First-principles data

compound & symmetry & experiment & theory & electronic permittivity by r2SCAN \\
\hline
N-phase sodium niobate & - & - & r²SCAN & 4.78 \\
Ca$_2$PN$_3$ & Cmce & - & r²SCAN & 4.77 \\
ordered AgTe$_{0.5}$S$_{1.5}$ & Cc & - & r²SCAN & 8.96 \\
TiGeO$_4$ & Cmmm & - & r²SCAN & 5.37 \\
Nb2Pd3Se8 & Pbam & - & r²SCAN & 14.57 \\
CuCdVO$_4$ & Cmcm & - & r²SCAN & 5.83 \\
chalcopyrite copper aluminum diselenide & I-42d & electronic permittivity 6.3 (298 K, from refractive index squared) & r²SCAN & 6.95 \\
Ag$_2$SnSeS$_2$ & Cmc2$_1$ & - & r²SCAN & 8.53 \\
CaSnO3 & Pnma & - & r²SCAN & 3.94 \\
ScInO3 & Ibca & - & r²SCAN & 4.20 \\
brownmillerite-type dicalcium aluminate & - & - & r²SCAN & 3.21 \\
PbTiTeO$_6$ & P312 & - & r²SCAN & 4.67 \\
tetragonal MgAg$_2$SiTe$_4$ & I$\bar{4}$2m, no. 121 & - & r²SCAN & 8.00 \\
Bi$_3$InSi$_6$O$_{18}$ & P3 & - & r²SCAN & 3.41 \\
Ag2GaAlTe4 & I-4 & - & r²SCAN & 8.66 \\
Ba$_2$Cu$_2$Cd$_2$S$_5$ & C2/m & - & r²SCAN & 6.17 \\
Bi$_3$InO$_7$ & C222$_1$ & - & r²SCAN & 25.90 \\
CdAlSbTe & Pmn2$_1$ & - & r²SCAN & 8.90 \\
KTaWO6 & Ima2 & - & r²SCAN & 4.11 \\
Zn$_3$Mo$_2$O$_9$ & P2$_1$/m & - & r²SCAN & 3.49 \\
ordered Mg$_{0.4}$Cd$_{0.2}$Zn$_{0.4}$Se & I-4m2 & - & r²SCAN & 5.44 \\
SiAs4Se8 & F-43m & - & r²SCAN & 13.03 \\
triclinic CaGe$_2$O$_5$ & - & - & r²SCAN & 3.52 \\
scheelite zirconium germanate & - & - & r²SCAN & 4.54 \\